According to ωB97X-D3(BJ), gaseous HfF4(SMe2) (name: (dimethyl sulfide)tetrafluorohafnium) has a ZPVE of 2.346 eV.